Q: What does SevenNet-0 (machine-learned potential) give for orthorhombic RuSb (space group #62)?
A: The energy of formation is -0.17 eV per atom.

Q: What does PBEsol give for orthorhombic NiRh₂Ta (space group #38)?
A: The energy of formation is -0.52 eV per atom.